When ZrO2:In (Pca2₁, 6.25% cation-site substitution, 1.56% of O sites vacant for charge balance) (film constrained in plane to the (111) net of the polar phase, biaxially strained by +2%, own lowest-energy orientation, alloy modeled by one Zr30In2O63 SQS) is calculated with r2SCAN+rVV10, the mean atomic charge of In from Bader analysis is 1.99 e, the mean atomic charge of Zr from Bader analysis is 2.69 e and the mean atomic charge of O from Bader analysis is -1.34 e.